First-principles data

LAK predicts that NbPt3 (P21/m) (r2SCAN structure, axes a < b < c) has a resistivity-mean free path product ρλ in the constant-λ approximation (from the orientationally averaged conductivity) of 24.3 ×10⁻¹⁶ Ω m².
r2SCAN + T-matrix and Boltzmann transport gives an erbium substitutional on silicon in beta-Si3N4 (charge state -1, free-carrier scattering neglected, directionally averaged) (remark: this method missed its lab check on dopants that give free carriers; the defect's scattering is probably a little low; rough, as it's largely extrapolated to long waves; this method makes the pure crystal's conductivity far too high) a lattice thermal conductivity (LTC) with 1 × 10^21 defects/cm^3 at T = 300 K of 14.0 W/(m·K).
RPBE gives the W vacancy on Si-terminated W5Si3-type W5Si3(110) (most stable rearrangement of the surface atoms found with 1×1 periodicity) (remark: not checked against measurements) an effective formation energy at 300 °C relative to the stoichiometric bulk crystal of 1.49 eV.
rev-vdW-DF2//r2SCAN+rVV10 gives H2 adsorbed on methylated amorphous SiO2 (a model of SiOCH), with 2.8 Si-CH3 and 1.4 OH per nm², carrying the product of O-H* + Ru(PhEt)(Et-chd) → O-Ru(PhEt)(Et-chd·H)* (surface cell area 1.45 nm²) (remark: not checked against measurements; one patch of a glass that a learned potential made; the slab may have a lower form) an adsorption energy for molecular (undissociated) adsorption, negative if favorable of -0.06 eV.
r2SCAN with HSE06 band edges gives the fluorine interstitial in AlAs (dopant-favourable growth limit, μ_F − μ_F(elemental) = -4.75 eV) (remark: a lower state may be missing; not checked against measurements) a charge-state +1 formation energy (EF at the VB maximum) of 2.04 eV, a charge-state -1 formation energy (EF at the VB maximum) of 2.91 eV and an energy of defect formation with the Fermi level at the gap centre of 1.87 eV.
ωB97M-V/SMD//B3LYP-D4 gives the aqueous cleavage of the Si-N bond of Si(OH)-NH at a corner of the cage Si4(NH)6, whose other corners bear H (a cluster model of silicon nitride) by F⁻ (3 further explicit waters, etchant at 1 mol/L, associative path) (remark: this method missed its lab check) a Gibbs energy change ΔG for forming the prereaction complex from the separated reactants at 25 °C of 16.0 kJ mol⁻¹, a relative Gibbs energy of TS1 (Si-F formation, 25 °C, separated reactants taken as zero) of 47.3 kJ mol⁻¹, a ΔG of the first intermediate (adduct) vs. separated reactants at 25 °C of 33.2 kJ mol⁻¹, a ΔG of TS2 vs. separated reactants (H transfer, 25 °C) of 51.8 kJ mol⁻¹, a Gibbs free energy change from the separated reactants to the second intermediate, an adduct, at 25 °C of 42.5 kJ mol⁻¹ and a ΔG(separated reactants → Si-N cleavage TS3) at 25 °C of 45.5 kJ mol⁻¹.
r2SCAN+rVV10 gives the etch step (*Si)2(*SiF)SiF + ClF(g) → (*Si)(*SiF)SiF2 + *SiCl (ClF breaking the Si-Si back bond) on F-Si(100) surface (2×1, 1 F on each dimer atom) (cell area 1.18 nm²) a zero-point vibrational energy (ZPVE) correction to the barrier height from the adsorbed state of -0.04 eV, a ZPE correction to the transition-state energy relative to the separated reactants of -0.01 eV, a vibrational zero-point correction to ΔE_ads of the unreacted molecule of 0.03 eV and a change in zero-point energy from the separated reactants to the product of 0.06 eV.
PBE0-D3(BJ) gives the gas-phase reaction GaH2I → GaH2 + I a reactant Ga-I distance to the leaving group of 2.487 Å, a total WMBO to the leaving ligand of 1.17, a relaxed force constant of the bond that breaks of 162 N/m, a q_Bader(leaving ligand) in the reactant of -0.46 e and an electronic dissociation energy to frozen fragments of 357 kJ mol⁻¹.
RPBE//r2SCAN+rVV10 gives the reaction Al* + NbF5(g) → [1 Nb in Al's place, with 2 F adsorbed]* + AlF3(g) at a top Al atom (originally bonded to 3 O) on clean amorphous Al2O3 surface (1.11 nm² supercell) (remark: not checked against measurements; one patch of a glass that a learned potential made) an energy of reaction for the conversion of -1.34 eV.
harmonic transition-state theory on rev-vdW-DF2 predicts that the surface step HCOOH* + Cl* → HCOO* + HCl* on an Rh(111) slab carrying 6.0 preadsorbed Cl atoms per nm² (supercell area of 1.01 nm²) (remark: this method missed its lab check on clean surfaces' barriers) has a base-10 logarithm of the per-site forward rate constant in s⁻¹ at 200 °C and unit coverages of 4.3, a base-10 logarithm of the per-site forward rate constant in s⁻¹ at 300 °C and unit coverages of 5.8, a base-10 logarithm of the per-site forward rate constant in s⁻¹ at 400 °C and unit coverages of 6.8 and a log10 kb (s⁻¹ per site, unit coverages) at 300 °C of 9.0.
r²SCAN predicts that a Ga atom (bonded to 5 O at 1.88 to 1.99 Å) in amorphous InGaZnO4 (defect-free, quenched sample 2) (remark: such values missed their lab check; a learned potential made the glass) has a gallium-71 quadrupolar coupling C_Q of 28.3 MHz and a quadrupolar asymmetry parameter ηQ of 0.22.
r2SCAN+rVV10 gives the reaction MoO2Cl2 → MoO2Cl* + Cl* on bare tetragonal W2N(001), of the β-Mo2N type (surface cell area 1.46 nm²) (remark: this method missed its lab check on barriers; a lower path may exist; the slab has a lower form) a reaction barrier from the adsorbed state of 0.45 eV and an apparent activation energy relative to the separated reactants of -6.50 eV.
LAK + defect scattering theory gives off-center O on Pt's site in PtSi (Pnma) (remark: not checked against measurements; the crystal distorts easily, so it may depend on the cell) a Tr(Δρ0)/(3c) (c → 0) of 35.7 μΩ cm per at.%.
RPBE ΔSCF on r2SCAN+rVV10 geometries gives a C atom (in C2H5; bonded to 2 H and C, and to Ru of the surface) of reacted GaEt3 (split into C4H10Ga (on Ru) and C2H5 (on Ru)) on O-precovered Ru(0001) (0.25 ML, hcp sites, 2×2) (surface coverage 0.99 nm⁻²) (remark: not checked against measurements; other products may be lower) a core-level C 1s binding-energy shift (relative to C bonded to 2 H, C and Ga in gaseous GaEt3, after adding the adsorbate-free surface's work function) of -1.60 eV.
r2SCAN+rVV10 predicts that the reaction Si2H6(g) → Si2H5* + H* (dissociative adsorption) at the two atoms of one dimer (bare Ge and bare Ge) on H-terminated Ge(001)-(2×1) except at the reaction site (2.56 nm² supercell) has a ZPE(TS) − ZPE(adsorbed state) of -0.03 eV, a zero-point energy correction to the transition-state energy relative to the separated reactants of -0.01 eV, a zero-point vibrational contribution to ΔE_ads in the pre-reaction state of 0.02 eV and a zero-point vibrational energy (ZPVE) correction to the reaction energy of the product relative to the separated reactants of 0.03 eV.
harmonic transition-state theory on optB88-vdW//rev-vdW-DF2 gives the surface reaction Ir(CH2CHCH2)(CO)2_ads → Ir(CH2CHCH2)(CO)_ads + CO_ads over Ir(211) (remark: the same calculation in rev-vdW-DF2 missed its lab check on barriers) a log10 k_fwd (s⁻¹) at 200 °C of 12.6, a log10 k_fwd (s⁻¹) at 300 °C of 12.7, a log10 k_fwd (s⁻¹) at 400 °C of 12.7 and a log10 kb (s⁻¹ per site, unit coverages) at 300 °C of 5.9.
r2SCAN+rVV10//rev-vdW-DF2 gives dissociation of adsorbed WOCl4 into WCl4* and O* on Si-terminated t-WSi2(112) (tetragonal) (remark: the same calculation in rev-vdW-DF2 missed its lab check; the surface itself rearranges; a lower path, on which other bonds change too, may exist; a reactant or product has no intact minimum) a reaction barrier measured from the adsorbed reactant of 0.97 eV and an Ea,app (from the gas-phase reactant) of -1.58 eV.
r2SCAN+rVV10 gives a Pca2_1 ZrO2 (001) slab in vacuum (4 cation layers) (polar c axis, OH⁻ groups added to the positive face and H⁺ ions to the negative face, 1 of each per 27 Å² surface cell) (remark: not checked against measurements; sensitive to the arrangement of H; the k-mesh can miss a band edge) an IP of the P+ surface of 6.36 eV, an ionisation energy at the polarisation's negative face of 6.42 eV, an EA of the positively polarized surface of 2.77 eV, an E_vac − E_CBM at the negative polar face of 2.83 eV and a computed E_gap (counting any surface states) of 3.59 eV.
ωB97M-V//ωB97X-D3(BJ) predicts that the gas-phase dissociation SiMe(NCO)⁻ → SiMe⁻ + NCO (remark: not checked against measurements) has a ΔE of dissociation at 0 K of 4.92 eV.
a collision-limit estimate on CCSD(T)//PBE0-D3(BJ) with Lindemann falloff predicts that the gas-phase reaction CH3CH(CH3)NCCHNC(CH3)CH3 → CH3C(CH3)NCHCN + CH3CHCH3 (remark: not checked against measurements) has a decadic logarithm of the maximum rate coefficient in s⁻¹ at 300 °C in 100 Pa of N2 of 3.5.
r2SCAN + T-matrix and Boltzmann transport gives a molybdenum substitutional on gallium in GaN (charge state +3, free-carrier scattering neglected, defect concentration 1 × 10²⁰ cm⁻³) (remark: this method missed its lab check on dopants that give free carriers; the defect's scattering is probably a little low) a phonon thermal conductivity normal to the c-axis at 300 K of 128 W/(m·K) and a lattice contribution to the thermal conductivity in the c direction at 300 K of 116 W/(m·K).
transition-state theory on PBE0-D3(BJ) gives the gas-phase reaction La(iPrCp)3 + NH3 → La(iPrCp)2(NH2) + iPrCpH (remark: not checked against measurements; the saddle lies below the separated products; the barrier from the reactants' complex may be much higher) a log10 of the pseudo-first-order rate constant in s⁻¹ at 100 Pa of co-reactant and 200 °C of -7.2, a log10 of the pseudo-first-order rate constant in s⁻¹ at 100 Pa of co-reactant and 300 °C of -5.5 and a log10 of the pseudo-first-order rate constant in s⁻¹ at 100 Pa of co-reactant and 400 °C of -4.3.
one-shot HSE06 on r2SCAN+rVV10 orbitals and geometries predicts that a slab model of the tetragonal HfO2 (101) surface (P42/nmc, free-standing, 5 cation layers) (hkl relative to a 3.6 Å × 3.6 Å × 5.2 Å cell, unpassivated) (remark: not checked against measurements; it may have no barrier to the lower form; only metastable) has a γ_surf (mean of both faces) of 1.20 J/m2 and a ΔE vs. bulk monoclinic (P21/c) of 491.0 meV per cation.
r²SCAN gives an extra Ru atom in amorphous Zr2Al2O7 (charge +2, mean over cells' lowest sites) (remark: this method missed its lab check; a learned potential made the glass) a nearest-neighbor distance of Ru of 2.04 Å.
r²SCAN predicts that wz-GaN with a cation-site Yb concentration of 4.17% (zero stress, single Ga46Yb2N48 SQS, homogeneous polarization switching via the nonpolar h-BN-like phase) (remark: the same calculation in r2SCAN+rVV10 missed its lab check; real films switch at far lower fields) has a homogeneous-switching coercive field from the path's steepest slope, forward of 37.5 MV/cm and an intrinsic switching field from the maximum slope of the energy path, backward of 37.5 MV/cm.
LAK on r2SCAN geometries predicts that an O atom (bonded to 3 In and 1 Ga; 3.05 Å from the defect) at an O vacancy holding one H (charge +1; as H on metal; the missing O was bonded to 2 In and 1 Ga; nearest metals In at 1.9 Å, In at 2.1 Å, Ga at 2.6 Å, Ga at 3.1 Å and Ga at 3.3 Å) in amorphous In-Ga oxide (In:Ga = 2:1) (remark: such values missed their lab check; a learned potential made the glass) has a C_Q(¹⁷O) of -2.19 MHz.
r²SCAN predicts that Cr-substituted AlN in the zinc blende structure, with a Cr cation site fraction of 4.17% (zero external stress, random alloy modelled by one Al46Cr2N48 SQS) (remark: not checked against measurements) has an energy above the wurtzite phase of 49.6 meV per formula unit.
r²SCAN predicts that the asymmetric 105° grain boundary (-1 -7 0)/(0 0 1) in C49 ZrSi2 has a ΔV/A of 0.14 Å, a closest Si-Si approach of 2.26 Å, a shortest Si-Zr contact of 2.66 Å and a closest Zr-Zr approach of 3.51 Å.
DD-PBE0 predicts that N on O's site in amorphous In-Ga-Zn oxide (In:Ga:Zn = 4:2:3) (at an O site originally bonded to In at 2.07 Å, In at 2.10 Å, In at 2.17 Å, Fermi level at the conduction band minimum, against ½N2 and ½O2) (remark: a learned potential made the glass; not checked against measurements, and a related check on crystals missed; one site in one model) has an energy required to form the defect in charge state +1 of 5.67 eV and an energy required to form the defect in charge state -1 of 4.03 eV.
r2SCAN+rVV10 predicts that a C atom (in C12H11Mo; bonded to 2 C and Mo, and to 2 Mo of the surface) of reacted Mo(C6H6)2 (split into C12H11Mo (on Mo) and H (on Mo)) on pristine molybdenum (110) substrate (surface coverage 0.89 nm⁻²) (remark: other products may be lower) has a smallest bond length d(C–C) of 1.44 Å, a largest bonded C–C distance of 1.45 Å, a C-Mo bond distance of 2.36 Å, a d_min(C_ads–Mo_surf) of 2.18 Å, a d_max(C–Mo_surf) of 2.63 Å and a Δz above the uppermost heavy atom of the adsorbate-free surface of 2.0 Å.
ωB97M-V//ωB97X-D3(BJ) predicts that the gas-phase dissociation InH2(NiPr2) → InH2 + NiPr2 (remark: not checked against measurements) has a D_0 of 2.68 eV.
PBEsol ΔSCF on r2SCAN geometries gives a Hf atom (bonded to 7 O at 2.01 to 2.23 Å; 3.4 Å from the defect's centre; 3.7 Å into the monoclinic HfO2(010) from the electrode's outer plane) at La on Hf's site (3.0 Å into the monoclinic HfO2(010) from the electrode's outer plane) in a stack of monoclinic HfO2(010) between TiN(001) electrodes with 7.5 more O per nm² (remark: atoms' shifts narrowly missed their lab check; one small model of the interface; includes a wider rearrangement of the stack; the shift's zero is unsure by a few tenths of an eV; the frozen core made Hf's shifts 21% too large in test molecules) a Hf 4f XPS chemical shift relative to the average binding energy 3–5.5 Å from the metal electrode in defect-free monoclinic HfO2(010) of -0.80 eV, an initial-state contribution to the Hf 4f core-level shift relative to the average line 3 to 5.5 Å from the metal in defect-free monoclinic HfO2(010) of -0.86 eV and a Hf 4f core-level shift due to final-state effects, taking as reference the mean line 3 to 5.5 Å from the metal in the defect-free monoclinic HfO2(010) film of 0.06 eV.